{"formula": "PbFeF₇", "sg": "C2/m", "xc": "r2SCAN+U", "ρ_calc [g/cc]": 5.45, "energy above the lowest-energy combination of other phases [meV per atom]": 30}
{"formula": "CuMnCl₄", "sg": "P2₁/c", "xc": "r2SCAN+rVV10", "ρ_calc [g/cc]": 3.45, "cohesive energy (E_coh) [eV atom⁻¹]": 3.36}